Computed values

[DFT-r2SCAN] amorphous In-Ga oxide (In:Ga = 3:1), O atom (bonded to 2 In and 2 Ga; 3.45 Å from the defect) at interstitial H (charge -1; as a hydroxyl; nearest metals In at 2.5 Å, Ga at 2.7 Å, In at 2.8 Å, In at 2.8 Å and In at 3.1 Å) (remark: such values missed their lab check; a learned potential made the glass; metals trap two of the electrons, and in HSE06 such forms are almost never as stable as charge +1): nuclear quadrupole coupling constant C_Q of ¹⁷O = 1.63 MHz, EFG asymmetry parameter η = 0.69
[r2SCAN with semicore states] amorphous In-Ga oxide (In:Ga = 1:5), O atom (bonded to 1 In and 2 Ga at 1.82 to 2.16 Å), defect-free, quenched sample 7 (remark: such values missed their lab check; a learned potential made the glass): nuclear quadrupole coupling constant C_Q of ¹⁷O = 5.76 MHz
[r2SCAN with semicore states] amorphous Ga-Zn oxide (Ga:Zn = 2:1), O atom (bonded to 3 Ga at 1.86 to 1.87 Å), defect-free, quenched sample 3 (remark: such values missed their lab check; a learned potential made the glass): nuclear quadrupole coupling constant C_Q of ¹⁷O = 5.00 MHz
[DFT-r2SCAN] amorphous 2:1:1 indium-gallium-zinc oxide, O atom (bonded to 3 In; to 4 In without the defect; 3.82 Å from the defect) at interstitial H (charge +1; as a hydroxyl; nearest metals Zn at 2.6 Å, In at 2.7 Å, In at 3.0 Å, In at 3.0 Å and In at 3.0 Å) (remark: such values missed their lab check; a learned potential made the glass; includes a lasting rearrangement of the glass): nuclear quadrupole coupling constant C_Q of ¹⁷O = 4.26 MHz, EFG asymmetry parameter η = 0.76
[LAK on r2SCAN geometries] amorphous oxide of In and Zn in the atomic ratio 1:1, O atom (bonded to 3 In at 2.08 to 2.13 Å), quenched structure 6, no defects (remark: such values missed their lab check; a learned potential made the glass): nuclear quadrupole coupling constant C_Q of ¹⁷O = 4.88 MHz
[LAK on r2SCAN geometries] amorphous InGaZnO4 of low density (5.53 g/cm³), O atom (bonded to 1 In, 1 Ga and 1 Zn; 3.03 Å from the defect) at two interstitial H from a split H2 (charge 0; as one H on metal and a hydroxyl; the metals nearest to either H are Zn at 1.7 Å, Zn at 1.7 Å, Zn at 2.3 Å, Ga at 2.4 Å and Ga at 2.6 Å) (remark: such values missed their lab check; a learned potential made the glass): nuclear quadrupole coupling constant C_Q of ¹⁷O = 3.36 MHz
[LAK on r2SCAN geometries] amorphous 2:3:1 indium-gallium-zinc oxide, O atom (bonded to 1 In and 3 Ga; 3.23 Å from the defect) at interstitial H (charge +1; as a hydroxyl; nearest metals Ga at 2.6 Å, Ga at 2.6 Å, In at 2.7 Å, Zn at 2.8 Å and Ga at 2.8 Å) (remark: such values missed their lab check; a learned potential made the glass; includes a lasting rearrangement of the glass): nuclear quadrupole coupling constant C_Q of ¹⁷O = -3.26 MHz
[r2SCAN with semicore states] amorphous oxide of In and Ga in the atomic ratio 1:2, O atom (bonded to 3 Ga at 1.86 to 2.06 Å), quenched structure 7, no defects (remark: such values missed their lab check; a learned potential made the glass; the sign means little, as η is near 1): nuclear quadrupole coupling constant C_Q of ¹⁷O = 4.48 MHz
[LAK on r2SCAN geometries] amorphous In-Ga-Zn oxide (In:Ga:Zn = 1:4:1), O atom (bonded to 3 Ga; 3.48 Å from the defect) at interstitial H (charge -1; as H on metal; nearest metals Ga at 1.6 Å, Zn at 1.8 Å, Ga at 2.8 Å, Ga at 2.9 Å and Ga at 3.0 Å) (remark: such values missed their lab check; a learned potential made the glass; usually not the lowest form at this charge): nuclear quadrupole coupling constant C_Q of ¹⁷O = 5.87 MHz
[LAK on r2SCAN geometries] amorphous 5:1:3 indium-gallium-zinc oxide, O atom (bonded to 4 In at 2.12 to 2.41 Å), quenched structure 6, no defects (remark: such values missed their lab check; a learned potential made the glass; the sign means little, as η is near 1): nuclear quadrupole coupling constant C_Q of ¹⁷O = -2.48 MHz
[LAK on r2SCAN geometries] amorphous oxide of Ga and Zn in the atomic ratio 1:5, O atom (bonded to 1 Ga and 2 Zn; 3.26 Å from the defect) at an O vacancy with one H 2.5 Å away (charge -1; as H on metal; the missing O was bonded to 1 Ga and 3 Zn; the metals nearest to the vacant site are Ga at 1.6 Å, Zn at 1.6 Å, Zn at 1.7 Å, Zn at 2.5 Å and Ga at 3.2 Å) (remark: such values missed their lab check; a learned potential made the glass; metals trap two of the electrons, and in HSE06 such forms are almost never as stable as charge +1): nuclear quadrupole coupling constant C_Q of ¹⁷O = 4.28 MHz
[LAK on r2SCAN geometries] amorphous oxide of Ga and Zn in the atomic ratio 5:1, O atom (bonded to 3 Ga at 1.87 to 1.92 Å), quenched structure 6, no defects (remark: such values missed their lab check; a learned potential made the glass): nuclear quadrupole coupling constant C_Q of ¹⁷O = 5.81 MHz
[LAK on r2SCAN geometries] amorphous 3:1:1 indium-gallium-zinc oxide, O atom (bonded to 3 In and 1 Zn; 2.61 Å from the defect) at an O vacancy holding one H (charge -1; as H on metal; the missing O was bonded to 4 In; nearest metals In at 2.2 Å, In at 2.3 Å, In at 2.5 Å, In at 2.6 Å and Ga at 3.5 Å) (remark: such values missed their lab check; a learned potential made the glass; it may ionize in a larger cell; metals trap two of the electrons, and in HSE06 such forms are almost never as stable as charge +1): nuclear quadrupole coupling constant C_Q of ¹⁷O = 2.53 MHz
[DFT-r2SCAN] amorphous Ga-Zn oxide (Ga:Zn = 1:1), O atom (neighbours Ga at 1.89 Å (which has 4 O), Ga at 1.97 Å (4 O), Zn at 1.97 Å (4 O), Zn at 2.29 Å (4 O); 2.53 Å from the defect) at an O vacancy holding one H (charge +1; as H on metal; the missing O was bonded to 1 Ga and 3 Zn; nearest metals Zn at 1.7 Å, Zn at 2.0 Å, Ga at 2.1 Å, Zn at 2.9 Å and Ga at 3.4 Å) (remark: such values missed their lab check; a learned potential made the glass; the sign means little, as η is near 1): nuclear quadrupole coupling constant C_Q of ¹⁷O = -2.21 MHz, EFG asymmetry parameter η = 0.93
[LAK on r2SCAN geometries] amorphous In-Zn oxide (In:Zn = 2:1), O atom (bonded to 2 In and 2 Zn at 1.96 to 2.35 Å), defect-free, quenched sample 5 (remark: such values missed their lab check; a learned potential made the glass): nuclear quadrupole coupling constant C_Q of ¹⁷O = -2.45 MHz
[LAK on r2SCAN geometries] amorphous In-Zn oxide (In:Zn = 5:1), O atom (bonded to 3 In; 2.53 Å from the defect) at interstitial H (charge -1; as a hydroxyl; nearest metals In at 2.5 Å, In at 2.6 Å, In at 2.6 Å, In at 2.8 Å and In at 2.9 Å) (remark: such values missed their lab check; a learned potential made the glass; it may ionize in a larger cell; metals trap two of the electrons, and in HSE06 such forms are almost never as stable as charge +1): nuclear quadrupole coupling constant C_Q of ¹⁷O = 4.03 MHz
[HSE06 on r2SCAN geometries] amorphous 5:1:6 indium-gallium-zinc oxide, O atom (bonded to 2 In and 1 Zn; to 2 In and 2 Zn without the defect; 2.73 Å from the defect) at an O vacancy with one H 2.5 Å away (charge -1; as H on metal; the missing O was bonded to 2 In and 2 Zn; the metals nearest to the vacant site are In at 1.6 Å, In at 1.9 Å, In at 2.5 Å, Zn at 2.5 Å and Zn at 2.8 Å) (remark: such values missed their lab check; a learned potential made the glass; it may ionize in a larger cell; metals trap two of the electrons, and in HSE06 such forms are almost never as stable as charge +1; includes a lasting rearrangement of the glass): nuclear quadrupole coupling constant C_Q of ¹⁷O = 2.70 MHz
[DFT-r2SCAN] amorphous 4:1:1 indium-gallium-zinc oxide, O atom (bonded to 4 In; 3.60 Å from the defect) at an O vacancy (charge 0; the missing O was bonded to 4 In; nearest metals In at 1.9 Å, In at 2.2 Å, In at 2.3 Å, In at 2.7 Å and In at 3.9 Å) (remark: such values missed their lab check; a learned potential made the glass): nuclear quadrupole coupling constant C_Q of ¹⁷O = -3.11 MHz, EFG asymmetry parameter η = 0.69
[LAK on r2SCAN geometries] amorphous 3:1:2 indium-gallium-zinc oxide, O atom (bonded to 4 In; 3.50 Å from the defect) at an O vacancy holding two H (charge +2; as one H on metal and a hydroxyl; the missing O was bonded to 1 In and 2 Zn; nearest metals Zn at 1.9 Å, Zn at 2.0 Å, In at 2.1 Å, In at 3.3 Å and Ga at 3.4 Å) (remark: such values missed their lab check; a learned potential made the glass): nuclear quadrupole coupling constant C_Q of ¹⁷O = 4.15 MHz
[LAK on r2SCAN geometries] amorphous 2:1:2 indium-gallium-zinc oxide, O atom (bonded to 1 In, 1 Ga and 2 Zn at 1.90 to 2.12 Å), quenched structure 6, no defects (remark: such values missed their lab check; a learned potential made the glass): nuclear quadrupole coupling constant C_Q of ¹⁷O = 2.05 MHz
[HSE06 on r2SCAN geometries] amorphous In-Ga-Zn oxide (In:Ga:Zn = 1:3:2), O atom (bonded to 1 In and 3 Zn; 3.96 Å from the defect) at interstitial H (charge +1; as a hydroxyl; nearest metals Ga at 2.4 Å, In at 2.5 Å, In at 2.5 Å, Zn at 2.7 Å and Ga at 2.9 Å) (remark: such values missed their lab check; a learned potential made the glass): nuclear quadrupole coupling constant C_Q of ¹⁷O = -2.49 MHz
[LAK on r2SCAN geometries] amorphous 4:2:3 indium-gallium-zinc oxide, O atom (bonded to 2 In and 2 Zn; 2.87 Å from the defect) at an O vacancy with one H 3.5 Å away (charge -1; as H on metal; the missing O was bonded to 3 In and 1 Zn; the metals nearest to the vacant site are In at 1.9 Å, In at 2.2 Å, In at 2.2 Å, In at 2.4 Å and Zn at 2.9 Å) (remark: such values missed their lab check; a learned potential made the glass; it may ionize in a larger cell; metals trap two of the electrons, and in HSE06 such forms are almost never as stable as charge +1; the sign means little, as η is near 1): nuclear quadrupole coupling constant C_Q of ¹⁷O = -2.34 MHz
[r2SCAN with semicore states] Ga2O3 with an amorphous structure, O atom (bonded to 3 Ga at 1.84 to 1.94 Å) (the 3rd highest in coupling of 3 such), quenched structure 5, no defects (remark: such values missed their lab check; a learned potential made the glass): nuclear quadrupole coupling constant C_Q of ¹⁷O = -4.81 MHz
[HSE06 on r2SCAN geometries] amorphous oxide of In and Ga in the atomic ratio 1:1, O atom (bonded to 1 In and 2 Ga; 2.75 Å from the defect) at interstitial H (charge +1; as a hydroxyl; nearest metals Ga at 2.4 Å, Ga at 2.4 Å, In at 2.8 Å, In at 2.9 Å and Ga at 3.0 Å) (remark: such values missed their lab check; a learned potential made the glass; includes a lasting rearrangement of the glass): nuclear quadrupole coupling constant C_Q of ¹⁷O = 5.75 MHz